DFT results

1. VCo₆Ge (P4/mmm, No. 123), biaxially strained by -1.5% in the (001) plane: r2SCAN meta-GGA (remark: doubtful) net magnetic moment μ 0.85 Bohr magnetons per atom
2. TaNiGa (F-43m): r2SCAN meta-GGA CBM effective mass 0.36 m₀